Simulation summary

Calculations on α-PbO2-type TiO2 with 4 P for Ti and 1 Ti vacancy in 12 formula units (lowest arrangement found, stress-free) with HSE06 on r²SCAN+rVV10 geometries (remark: the same calculation in r2SCAN+rVV10 missed its lab check; the rutile cell is partly reconstructed; the α-PbO2-type cell is probably only metastable; the α-PbO2-type cell is partly reconstructed; these methods wrongly put other TiO2 phases below rutile; the α-PbO2-type cell's phonons weren't tested) yield a total energy with respect to the rutile phase of 173.8 meV per formula unit.